[HSE06] ordered PbZn0.5Hg0.5Te2 (space group P2/m, no. 10): calculated band-gap energy = 0.0 eV
[rSCAN] As2Cr (0 1 0) (space group Cmc2_1, no. 36), 22.7 Å thick film: calculated band-gap energy = 0.0 eV
[HSE06] O3SnSr (space group Imma, no. 74), point defect Ru_Sn, 1 out of 6: calculated HOMO-LUMO gap = 1.953 eV, net μ_spin per cell = 2 Bohr magnetons, largest local spin magnetic moment μ_spin = 1.345 Bohr magnetons
[BEEF-vdW] HfPd5In4 (space group P4/mmm) (remark: doubtful: it includes the strain energy of another functional's geometry): ΔH_f = -0.5 eV per atom
[r2SCAN] ordered IrIn0.5Ga0.5 (1 1 0) (space group P4/mmm, no. 123), 8.4 Å thick film: workfunction = 4.8 eV
[PBEsol] Mg4NiO5 (1 0 0) (space group C2/m, no. 12), 4.3 Å thick film: workfunction = 4.3 eV
[PET-MAD-S 1.6 (machine-learned potential)] Bi2HfMgPt2 (space group Fdd2, no. 43), point defect Zr_Hf, 1 out of 4: ΔE_sub = -0.2 eV
[PBEsol] Cs3I6La (space group P4_2/m, no. 84), point defect K_Cs (next to 2 Cs and 8 I), 1 out of 12: calculated largest energy gap near the Fermi level = 3.293 eV, calculated HOMO-LUMO gap = 3.293 eV
[PBEsol] Ir5MnV4 (space group P4/mmm, no. 123), point defect Ta_V (site 2 of 2), with 25% tantalum: density of states N(E) averaged over approximately E_F ± 0.4 eV = 1.059 states/eV per atom, near-E_F spin polarization = 4.24 %, net μ_spin per cell = 2.84 Bohr magnetons, largest local spin magnetic moment μ_spin = 2.772 Bohr magnetons
[vdW-DF2] Ag2Cu5 (0 0 1) (space group I4/mmm, no. 139), 11.9 Å thick film (remark: doubtful: it includes the strain energy of another functional's geometry): surface energy γ = 0.5 J m⁻²
[r2SCAN+SOC] B6HfSc2 (10-10) (space group P6/mmm, no. 191), 18.8 Å thick film (remark: doubtful: it includes the strain energy of another functional's geometry): surface energy γ = 3.1 J m⁻²
[rev-vdW-DF2] BaGaPt (1 0 0) (space group P4/nmm, no. 129), 4.6 Å thick film (remark: doubtful): density of states N(E) averaged over approximately E_F ± 0.2 eV = 0.635 states/eV per atom